DFT results

According to r2SCAN+U, TiSnO4 (titanium tin oxide) (space group Cmmm, #65) has a ΔH_f of -2.6 eV per atom.
At the DFT (r2SCAN) level, Ti6CN (space group P-31c, #163) shows a calculated density of 4.61 g/cm3, an E_hull (compound itself excluded from the hull) of 58 meV per atom, a cohesive energy per atom of 5.83 eV per atom and a density of states at the Fermi energy of 0.75 per eV per atom.
According to DFT (r2SCAN), Nb2O2(Se2O5)(SeO3)2 (space group Pc) has a calculated bandgap of 3.0 eV.
At the r2SCAN+rVV10 with independent particles and HSE06's gap, at 589 nm level, Zr3O3N2 (space group Cmcm, #63) shows a refractive-index anisotropy Δn at 589 nm (when below the direct energy gap) of 0.341 and a n at 589 nm (for ħω < direct E_g) of 2.30.